First-principles data

## CoNiCu2 (R-3m), (11-20) surface, 3.7 Å film
HISS results
remark: doubtful: it includes the strain energy of another functional's geometry
E_surf: 1.49 J m⁻²

## tetragonal BaSr₂SnO (P4/mmm, #123)
MS-B86bl results
volume per atom: 30.0 Å^3/atom

## monoclinic Cs₂KInBr₄ (P2/m, #10), neutral Cs antisite on the K site, cell size N_atoms = 32
DFT-PBEsol results
average outward displacement of the defect's nearest neighbors: 0.166 Å
maximum change in position of a host atom: 0.181 Å

## hexagonal Y₃CuGa₂Al₃ (P6̄2m, #189)
DFT-PBEsol results
theoretical energy band gap: 0.00 eV

## YAgOSe (R-3m)
DFT-r2SCAN results
me*: 0.35 m₀

## hexagonal Y₃NiSn₅(101̄0) surface (P6̄2m, #189), 6.6-Å-thick slab
DFT-PBEsol results
work function Φ: 3.22 eV

## tetragonal Zn₃Se₂Te(100) surface (I4̄m2, #119), 8.2-Å-thick slab
DFT (LDA) results
electron affinity χ: 3.94 eV

## tetragonal Nb₂Rh₂InSb (I4̄2d, #122)
DFT-PBEsol results
volume per atom: 19.1 Å^3/atom

## orthorhombic Sc₄TeSe₃ (Pmmm, #47), neutral Se antisite on the Te site, 32-atom supercell, referenced to the pure elements
r²SCAN+rVV10 results
formation enthalpy: -1.25 eV

## monoclinic RbIn₅S₈ (C2/m, #12), Se on the S site (site 4 of 4), 1 out of 16
DFT (LDA) results
remark: doubtful: it includes the strain energy of another functional's geometry
ΔE_sub: 0.41 eV

## monoclinic FePd₈Cu₂ (C2/m, #12)
PET-OMat-S (machine-learned potential) results
volume per atom: 14.5 Å^3/atom

## triclinic tellurium tetraiodide (P1̄, #2), neutral I vacancy defect (site 4 of 4), cell size N_atoms = 30
optB88-vdW results
total magnetization of the cell: 1 μB
maximum spin magnetic moment on a single atom: 0.400 μB

## Ti2VPd9 (P4/mmm)
DFT-PBEsol results
density of states within about 0.4 eV of the Fermi energy: 0.654 states/eV per atom
spin polarization around the Fermi energy: 54.08 %
maximum spin magnetic moment on a single atom: 1.478 μB

## tetragonal Ir₄PtAl₅(110) surface (P4/mmm, #123), 8.3-Å-thick slab
DFT-r2SCAN results
E_surf: 2.15 J m⁻²

## zinc-blende boron phosphide(110) surface (F4̄3m, #216), 4.8-Å-thick slab
DFT-PBEsol results
E_surf: 2.22 J m⁻²

## tetragonal Hg₃ZnSe₄(100) surface (I4̄2m, #121), 15.0-Å-thick slab
N12-SX results
electron affinity χ: 5.33 eV

## CsSnSbBr6 (P312)
DFT-PBEsol results
volume per atom: 42.2 Å^3/atom

## T-yttrium tantalate (I4₁/a, #88)
DFT-r2SCAN results
remark: doubtful
directionally averaged hole effective mass (harmonic mean): 2.090 m₀

## NiGe4 (P4/nbm)
WC results
remark: doubtful: it includes the strain energy of another functional's geometry
ΔEf: -0.02 eV atom⁻¹

## TiMnCoGe (F-43m), (110) surface, 8.1 Å film
WC results
remark: doubtful: it includes the strain energy of another functional's geometry
E_surf: 2.31 J m⁻²

## orthorhombic zinc germanium nitride, Nb on the Zn site, 1 out of 8
DFT-r2SCAN results
remark: doubtful: it includes the strain energy of another functional's geometry
ΔE_sub: 2.68 eV

## tetragonal Ti₅Ru₄Zn (P4/mmm, #123)
DFT-HSE06 results
theoretical energy band gap: 0.00 eV

## rhombohedral Ca₂AuO₂Br (R3̄m, #166)
DFT-PBEsol results
remark: doubtful
directionally averaged hole effective mass (harmonic mean): 6.792 m₀

## rhombohedral CaTiSb₂ (R3̄m, #166), Ga on the Ti site, 1 out of 7
DFT-HSE06 results
density of states within about 0.4 eV of the Fermi energy: 0.281 states/eV per atom